Crystal, Symmetry, System, Functional, Remark, Result
orthorhombic ordered Mg0.5Zn0.5O, Pmc2_1, "Ce-on-Zn substitution (Ce_Zn), ordered alloy", G₀W₀@r²SCAN + r²SCAN relaxation energies, less sure for a partly filled d or f shell; an unsure finite-size correction; the host's gap may be too narrow; a doubtful quasiparticle; not converged with the cell's size; not checked against measurements, (+/2+) charge transition level above the VBM 2.07 eV
monoclinic ordered Sc0.125Al0.875N, Cm, "Er-on-Sc substitution (Er_Sc), ordered alloy", DD-RSH-CAM, 4f levels left out, (0/+) charge transition level above the VBM 1.01 eV; (0/+) charge transition level below the CBM 4.99 eV
ordered Hf0.5Zr0.5O2, P-1, "Be-on-Hf substitution (Be_Hf), ordered alloy", r²SCAN with HSE06 band edges + a polaron self-interaction correction, the host's gap may be too narrow; the carriers probably lie mostly on the host's atoms, (2-/-) charge transition level above the VBM 1.21 eV; (2-/-) charge transition level below the CBM 4.17 eV
amorphous Si3N4 with one added Au atom, -, "cell average, taking the minimum-energy configuration from each cell", r²SCAN+rVV10 on r²SCAN geometries, not checked against measurements; a learned potential made the glass; the guest binds to a flaw of the glass in some cells; charge or spin leaves the guest in some cells; inside a band, (+/2+) charge transition level above the VBM -0.23 eV
wurtzite AlN, P63mc, "Be on Al's site next to a vacancy of N, in its lowest form at each charge", HSE06 hybrid DFT, not checked against measurements, (+/2+) charge transition level above the VBM 1.57 eV; pressure derivative of the (+2/+1) level position above the valence-band maximum -27 meV/GPa; pressure coefficient of the energy separation from the (+2/+1) level up to the CBM 71 meV/GPa
MgAl2O4 spinel, Fd-3m, Bi-on-Mg substitution (Bi_Mg), r²SCAN with HSE06 band edges, "spin-orbit coupling matters here, and is left out; an unsure finite-size correction; the carriers may be the host's own; a charge may not be stable; the host's gap may be too narrow", (2+/3+) charge transition level above the VBM 0.68 eV; (2+/3+) charge transition level below the CBM 6.50 eV
W-substitutional As in freestanding ML 2H-WSe2, -, -, HSE06 hybrid DFT, a charge is only barely stable; such values missed their lab check, (0/+) charge transition level above the VBM 0.13 eV; (0/+) charge transition level below the CBM 1.95 eV; ε(+1/0) vs. vacuum -5.34 eV
ZrO2, P42/nmc, In on Zr's site, DD-RSH-CAM, this method missed its lab check, (-/+) charge transition level above the VBM 2.17 eV; (-/+) charge transition level below the CBM 4.47 eV
monoclinic HfO2, P21/c, "C on O's site next to La on Hf's site, on the O site with 3 Hf neighbours at a mean 2.08 Å, net spin 1 μB at charge +2 and 2 μB at charge +1, in a metastable form at charge +2", HISS, it has rearranged away from the named sites; one charge is never the lowest (negative U); this method missed its lab check, (+/2+) charge transition level above the VBM 2.82 eV; (+/2+) charge transition level below the CBM 3.76 eV
1T-HfS2, -, Bi-on-S substitution (Bi_S), r²SCAN+rVV10 with HSE06 band edges, "not converged with the cell's size; spin-orbit coupling matters here, and is left out; a charge may not be stable; an unsure finite-size correction; this method missed its lab check", (4+/5+) charge transition level above the VBM 0.23 eV; (4+/5+) charge transition level below the CBM 1.62 eV
zinc-blende GaSb, F-43m, "vacancy on the Sb sublattice (V_Sb), spin state with total moment 0 μB for defect charge +1 and 1 μB for defect charge 0", r2SCAN meta-GGA, one charge is never the lowest (negative U); this method missed its lab check, (0/+) charge transition level above the VBM 0.23 eV; (0/+) charge transition level below the CBM 0.19 eV
alpha-GaN, -, "H-Li pair (H_i–Li_Ga), lowest-energy configuration for each charge state", HSEsol, not checked against measurements, (0/+) charge transition level above the VBM 0.06 eV; pressure derivative of the (+1/0) level position above the valence-band maximum -7 meV/GPa; pressure coefficient of the energy separation from the (+1/0) level up to the CBM 44 meV/GPa
tetragonal ordered In0.5Al0.5P, P-4m2, Mn-on-In substitution (Mn_In), r²SCAN with HSE06 band edges, less sure for a partly filled d or f shell; this method missed its lab check, (0/+) charge transition level above the VBM 0.18 eV; (0/+) charge transition level below the CBM 2.08 eV; (-/0) charge transition level above the VBM 0.68 eV; (-/0) charge transition level below the CBM 1.59 eV
beta-Si3N4, -, "interstitial Ta (Ta_i), spin magnetic moments of 1 and 0 μB in charge states 0 and -1, respectively, metastable in charge state -1", DD-r²SCAN, one charge is never the lowest (negative U), (-/0) charge transition level above the VBM 5.96 eV; (-/0) charge transition level below the CBM 0.99 eV
lone Cl adatom on free-standing phosphorene-like (puckered) monolayer GeSe, -, -, r²SCAN+rVV10, one charge is never the lowest in HSE06 (negative U); such values missed their lab check, (0/+) charge transition level above the VBM 0.39 eV; (0/+) charge transition level below the CBM 1.22 eV; ε(+1/0) vs. vacuum -4.60 eV; (-/0) charge transition level above the VBM 0.52 eV; (-/0) charge transition level below the CBM 1.09 eV; ε(0/-1) vs. vacuum -4.47 eV
Si-I, -, "Te-B pair (Te_Si–B_Si), spin state with total moment 0 μB for defect charge +1 and 1 μB for defect charge 0", DD-r²SCAN, depends on the cell's size, (0/+) charge transition level above the VBM 0.99 eV; (0/+) charge transition level below the CBM 0.16 eV